Computed values

According to r2SCAN molecular dynamics, the recoil ejection of I from the surface of clean Cu(111) surface after addition of 6.1 I/nm² (0.66 nm² slab at 0 K, outermost I launched along the outward normal, 3 bonds to substrate Cu) (remark: not checked against measurements) has an estimated asymptotic outward kinetic energy of I for an initial recoil energy of 3.271 eV of 0.22 eV and an estimated asymptotic outward kinetic energy of I for an initial recoil energy of 4.273 eV of 1.22 eV.